Calculated properties

Compound & System & Functional & Remark & Result \\
\hline
I4/mcm Hf2Ge(101) on F-43m GaP(110) & - & r2SCAN+rVV10 with HSE06 band edges & this method failed a lab check: a barrier's change between two metals on one substrate & Schottky barrier to the conduction band 1.30 eV; Schottky barrier to the valence band 0.91 eV \\
PtSe$_2$ monolayer supported on NiTe$_2$ & - & r2SCAN+rVV10 with HSE06 band edges & this method failed a lab check: a barrier's change between two contacts, against spectra & Schottky barrier to the conduction band 0.696 eV; Schottky barrier to the valence band 1.045 eV \\
CrB2 on AlN(10-10) & - & r2SCAN with HSE06 band edges & this method failed its lab check & Schottky barrier to the conduction band 2.35 eV; Schottky barrier to the valence band 3.25 eV \\
NiSi/Si (110), with Pt segregated at the interface & - & r2SCAN with HSE06 band edges & this method failed its lab check & Schottky barrier to the conduction band 0.54 eV; Schottky barrier to the valence band 0.58 eV \\
monoclinic Pd$_7$Se$_2$ (001)/hexagonal WSe$_2$ (0001) & - & r2SCAN+rVV10 with HSE06 band edges & this method failed a lab check: a barrier's change between two metals on one substrate & Schottky barrier to the conduction band 0.77 eV; Schottky barrier to the valence band 0.64 eV \\
orthorhombic TiSi (210)/cubic Sc$_2$O$_3$ (100) & - & r2SCAN+rVV10 with HSE06 band edges & this method failed a lab check: a barrier's change between two metals on one substrate & Schottky barrier to the conduction band 1.33 eV; Schottky barrier to the valence band 4.35 eV \\
Co$_2$Si/AlAs (001) & - & r2SCAN with HSE06 band edges & this method failed a lab check: a barrier's change between two contacts on one III–V crystal; this method failed a lab check: a barrier's change between two nitrides or other such compounds on Si or Ge & Schottky barrier to the conduction band 1.02 eV; Schottky barrier to the valence band 0.97 eV \\
P6422 TaSi2(0001) on P-3m1 La2O2Se(0001) & - & r2SCAN+rVV10 with HSE06 band edges & this method failed a lab check: a barrier's change between two metals on one substrate & Schottky barrier to the conduction band 0.93 eV; Schottky barrier to the valence band 2.33 eV \\
Re (0001) coating on SrO-terminated SrTiO$_3$ (001) & - & r2SCAN+rVV10 with HSE06 band edges & the interface didn't stay intact & Schottky barrier to the conduction band 0.25 eV \\
tin replacing silicon at the interface between Ti$_5$Si$_3$(0001) and Si(111) & 1.95×10¹⁴ per cm² & HSE & another sort of site lies lower; a lone dopant may differ; an idealized interface; the same calculation in r2SCAN failed its lab check & n-type Schottky barrier height 0.51 eV; p-type Schottky barrier height 0.65 eV \\
P21/m Pt6Si5(001) on C2/m BaBiO3(001) & - & r2SCAN+rVV10 with HSE06 band edges & this method failed a lab check: a barrier's change between two metals on one substrate & Schottky barrier to the conduction band 0.28 eV; Schottky barrier to the valence band 0.31 eV \\
rutile RuO$_2$ (110)/orthorhombic Zn$_2$SnO$_4$ (001) [spinel (100)] & - & r2SCAN+rVV10 with HSE06 band edges & this method failed a lab check: a barrier's change between two metals on one substrate & Schottky barrier to the conduction band 0.90 eV; Schottky barrier to the valence band 1.91 eV \\
Y/AlAs (001) & - & r2SCAN with HSE06 band edges & this method failed a lab check: a barrier's change between two contacts on one III–V crystal; this method failed a lab check: a barrier's change between two nitrides or other such compounds on Si or Ge & Schottky barrier to the conduction band 0.36 eV; Schottky barrier to the valence band 1.63 eV \\
AlB2-type ThNi$_2$ (0001)/apatite Ca$_5$P$_3$O$_{12}$F (11$\bar{2}$0) & - & r2SCAN+rVV10 with HSE06 band edges & this method failed a lab check: a barrier's change between two metals on one substrate & Schottky barrier to the conduction band 3.71 eV; Schottky barrier to the valence band 3.83 eV \\
cubic BaMoO$_3$ (111)/α-AlAsO$_4$ (0001) & - & r2SCAN+rVV10 with HSE06 band edges & this method failed a lab check: a barrier's change between two metals on one substrate & Schottky barrier to the conduction band 0.60 eV; Schottky barrier to the valence band 5.63 eV \\
ScGa/O-terminated diamond (100) & - & r2SCAN with HSE06 band edges & this method failed its lab check & Schottky barrier to the conduction band 3.10 eV; Schottky barrier to the valence band 2.20 eV \\